Crystal	Symmetry	Theory	Incompressibility [GPa]
HgTiSe2	P-3m1	r2SCAN+rVV10	29
lanthanum copper selenide LaCuSe2	P3m1	DFT-r2SCAN	59